compound, symmetry, case, method, remark, result
cubic V-Au compound VAu7, Fm-3m, -, PBEsol+SOC, -, average DOS within approximately ±0.2 eV of the Fermi level 0.703 states/eV per atom; largest atomic spin magnetic moment 2.490 Bohr magnetons; magnitude of the largest atomic orbital magnetic moment 0.029 Bohr magnetons
orthorhombic Rh-Ni-Al compound RhNiAl2, Pmma, -, HSE06, doubtful: it includes the strain energy of another functional's geometry, enthalpy of formation -1.01 eV per atom
HfS, P63/mmc, -, PBEsol, -, average DOS within approximately ±0.4 eV of the Fermi level 0.325 states/eV per atom
trigonal VWSe3Te, P3m1, -, rVV10, -, lowest optical-branch frequency at the BZ center (negative for an imaginary mode) 20.50 cm^-1
tetragonal BeAg2GeS4, I-4, +3.38% shear strain between [110] and [001], PBEsol, -, lowest optical-branch frequency at the BZ center (negative for an imaginary mode) 35.23 cm^-1; direction-averaged optical dielectric constant 7.864; long-wavelength index of refraction (isotropic average) 2.804
orthorhombic Ba3Sr4O7 (barium strontium oxide), Immm, -1.2% uniaxial strain along [001], r²SCAN, -, distance from Sr to its farthest first-shell neighbor 2.708 Å; mean lateral strain ε_lat 0.320 %
orthorhombic ZnGaPO, Pca21, -, PBEsol, doubtful, ε(0) 13.6
orthorhombic Cs2NaAlBr3F3, Fmm2, -, HSE06, doubtful: it includes the strain energy of another functional's geometry, mixing energy relative to Cs2NaAlF6 and Cs2NaAlBr6 in the Fm-3m structure 16.21 meV atom⁻¹